Simulation summary

With r2SCAN, we obtain for the recoil ejection of SiH from the surface of 4H-SiC(0001), with one H on each top Si atom (kick 50° from the outward normal at a random open azimuth to the group SiH as a whole, which has 3 Si-C bonds to the surface and whose Si lies 1.49 Å below the highest atom, 0.98 nm² cell at 0 K) a mean length of its Si-C bonds to the surface (before the kick) of 1.88 Å, a Si-H bond length within the group (before the kick) of 1.49 Å and a total Bader charge of the group (before the kick) of 2.05 e.